harmonic transition-state theory on rev-vdW-DF2 gives the reaction RuH2* → RuH* + H* on Al/Ru-terminated RuAl(110) (remark: this method missed its lab check on barriers) a log10 of the forward rate constant in s⁻¹ (200 °C) of 10.3, a log10 of the forward rate constant in s⁻¹ (300 °C) of 10.8, a log10 of the forward rate constant in s⁻¹ (400 °C) of 11.1 and a log10 of the backward rate constant in s⁻¹ (300 °C, per site at unit coverages) of 9.1.

r²SCAN+rVV10 gives ferroelectric orthorhombic (Pca2_1) Hf$_{0.5}$Zr$_{0.5}$O$_{2}$(111) sandwiched between short-circuited Rh(111) electrodes (6 cation planes thick, ordered alloy, fcc Rh strained to fit the film, abrupt single-domain model, polarization counted from cubic fluorite, with 1/2 O removed for each outermost cation at its top interface, polarized toward the top interface) (remark: not checked against measurements) an out-of-plane polarization in the film's middle as a share of the bulk's of 96 %.